Simulation summary

Q: What does r²SCAN give for the (110) surface of AlTa2O6 (P42/mnm)?
A: The ionization energy is 4.56 eV.

Task: estimate the r²SCAN result for the (010) surface of Zn2GaGeI3 (Pmm2).
Answer: ionization energy 6.33 eV